Computed values

compound  space group  case  functional  remark  electron effective mass [m_e]
CdLiCsO$_2$  #12  -  BLYP  -  0.34
Cd4SeSTe2  I-4  -  TASK  -  0.15
Pt$_2$HfS$_2$Se$_4$  #12  2D slab, 2 layers  rVV10  -  0.57
Bi4STe4Se  Cm  -  r2SCAN+D3(BJ)  -  0.15
NbTlOBr$_4$  #5  -  r2SCAN+rVV10  -  0.93
SnZnNa$_2$S$_4$  #121  -  HSE  -  0.28
TlNO$_2$  #152  -  rSCAN  -  1.05
ZrGe$_2$O$_6$  #162  -  HSEsol  doubtful  0.83
Re2S3Se  P-1  2D slab, 1L nanosheet  r2SCAN+D3(BJ)  -  0.58
Ir$_4$Sb$_4$Te$_3$S  #146  -  HSE  -  0.44
Cu$_2$ScLuO$_2$SeS  #44  -  optB88-vdW  -  1.59
Cd$_2$Mg$_2$Te$_3$Se  #5  -  GGA-PBEsol  -  0.13
ZnCaSO  #25  -  WC  -  0.35
W4Te5S3  Cm  -  r2SCAN+rVV10  doubtful  0.54
Mo$_2$BiYN$_6$  #15  -  GGA-PBEsol  -  0.70
Ba$_2$TeH$_2$  #139  -  GLLB-SC  -  0.47